DFT results

## In2O3 in the amorphous state, In atom (bonded to 5 O; 3.03 Å from the defect) at an O vacancy with one H 2.1 Å away (charge -1; as H on metal; the missing O was bonded to 3 In; the metals nearest to the vacant site are In at 1.6 Å, In at 1.8 Å, In at 2.1 Å, In at 3.6 Å and In at 3.8 Å)
HSE06 on r2SCAN geometries results
remark: such values missed their lab check, which had only other elements; a learned potential made the glass; it may ionize in a larger cell; metals trap two of the electrons, and in HSE06 such forms are almost never as stable as charge +1
¹¹⁵In NMR quadrupolar coupling parameter C_Q: -204 MHz

## amorphous Ga-Zn oxide (Ga:Zn = 5:1), O atom (neighbours Zn at 1.89 Å (which has 3 O), Ga at 1.91 Å (5 O), Ga at 1.94 Å (6 O)), defect-free, quenched sample 6, 1 eV broadening, energy scale calibrated to ZnO's measured peak
r2SCAN with half a core hole results
remark: such values missed their lab check; a learned potential made the glass
oxygen K-edge XAS onset (0.25 Mb cross-section threshold): 532.20 eV
centroid energy of the O K-edge absorption spectrum between 528 and 548 eV: 539.33 eV
location of the 1st of 3 maxima in the O K-edge absorption cross-section: 534.1 eV
position of the 2nd of 3 oxygen K-edge absorption peaks: 537.0 eV
hν at O K-edge XAS peak 3 of 3: 541.3 eV

## Ru (space group Fm-3m), S on Ru's site at the intrinsic stacking fault on (111), relative to its site in the bulk
RPBE on rescaled r2SCAN geometries (VASP) results
remark: not checked against measurements; the reference site may not be converged; a lower structure may be missing
site energy ΔE in a hexagonal (ABA) stacking environment, 1.1 Å from the central plane of the planar defect: 0.475 eV
segregation energy in a cubic-stacked layer 3.2 Å from the fault centre: 0.160 eV
segregation energy in a cubic-stacked layer 5.4 Å from the fault centre: 0.001 eV

## HfF4(100) with one added HfF4 unit, reaction HfI3* + F* + SiI4(g) → HfI4* + SiFI3(g) at the added Hf atom (originally bonded to 6 F), 1.52 nm² cell
rev-vdW-DF2//r2SCAN+rVV10 results
remark: not checked against measurements
reaction energy ΔE for taking up the ligand: 0.16 eV